Computed values

With GGA-PBEsol, we obtain for the band of the antisymmetric deformation of CH3 bonded to O (6 modes per cell) at the reacting site before the step O-H* + O-Hf(OMe)3* → (O)2Hf(OMe)2* + MeOH (earlier: Hf(OMe)4 monomer binds at O-H and loses OMe as MeOH) on a-SiO2 with 4.1 surface OH sites per nm² (1.5 nm² cell) (remark: such values missed their lab check in r2SCAN+rVV10; one small patch, and a learned potential made the glass) an intensity-weighted ⟨ν̃_harm⟩ of 1420 cm-1.